Simulation summary

Task: estimate the r2SCAN+SOC result for the Au2 Pd1 (10-11) surface in R-3m (slab thickness = 6.1 Å).
Answer: density of electronic states g(E) within roughly 0.2 eV on either side of the Fermi level 0.529 states/eV per atom

Q: What does PBEsol give for the (010) surface of Ni4InSb in Cmcm (8.7 Å film)?
A: The density of electronic states g(E) within roughly 0.2 eV on either side of the Fermi level is 0.842 states/eV per atom.

Q: What does PBEsol give for the Co8 Mo1 (0 0 1) surface in I4/mmm (slab thickness = 5.2 Å)?
A: The density of electronic states g(E) within roughly 0.2 eV on either side of the Fermi level is 1.646 states/eV per atom, the spin polarisation near the Fermi level is -67.45 % and the largest local magnetic moment (spin contribution) is 1.686 μB.

Q: What does r2SCAN+SOC give for the (100) surface of Pd8Cu2In in C2/m (13.2 Å film) (remark: doubtful)?
A: The density of electronic states g(E) within roughly 0.2 eV on either side of the Fermi level is 0.830 states/eV per atom.

Task: estimate the PBEsol result for Cr1 Fe1 Sb4 in P2/m.
Answer: density of electronic states g(E) within roughly 0.2 eV on either side of the Fermi level 0.385 states/eV per atom, spin polarisation near the Fermi level -62.43 % and largest local magnetic moment (spin contribution) 2.196 μB

Q: What does LDA give for the Ba1 Ca8 Sr4 (1 0 0) surface in C2/m (slab thickness = 6.3 Å)?
A: The density of electronic states g(E) within roughly 0.2 eV on either side of the Fermi level is 0.909 states/eV per atom.

Q: What does HSE06 give for the Co1 Fe1 Pt1 (1 1 0) surface in I4mm (slab thickness = 5.7 Å) (remark: doubtful: the cells may be in different spin or electronic states, so their differences needn't come from the stated change)?
A: The density of electronic states g(E) within roughly 0.2 eV on either side of the Fermi level is 0.270 states/eV per atom, the spin polarisation near the Fermi level is -17.52 % and the largest local magnetic moment (spin contribution) is 3.522 μB.

Q: What does HSE06 give for the Ru4 Sc1 Zr3 (10-10) surface in R-3m (slab thickness = 5.3 Å)?
A: The density of electronic states g(E) within roughly 0.2 eV on either side of the Fermi level is 0.664 states/eV per atom.

Q: What does r2SCAN give for Co2 Ni3 Pt2 in R3m?
A: The density of electronic states g(E) within roughly 0.2 eV on either side of the Fermi level is 0.994 states/eV per atom, the spin polarisation near the Fermi level is -70.33 % and the largest local magnetic moment (spin contribution) is 2.083 μB.

Q: What does r2SCAN+SOC give for the In1 Pd2 Ti1 (10-10) surface in P6<sub>3</sub>/mmc (slab thickness = 3.8 Å)?
A: The density of electronic states g(E) within roughly 0.2 eV on either side of the Fermi level is 1.276 states/eV per atom.

Task: estimate the r2SCAN result for the (0001) surface of AgCu2 in P3112 (13.0 Å film).
Answer: density of electronic states g(E) within roughly 0.2 eV on either side of the Fermi level 0.312 states/eV per atom

Task: estimate the LDA result for N1 Zr2 in P-3m1.
Answer: density of electronic states g(E) within roughly 0.2 eV on either side of the Fermi level 1.030 states/eV per atom and average v<sub>F</sub> 2.531 10⁵ m/s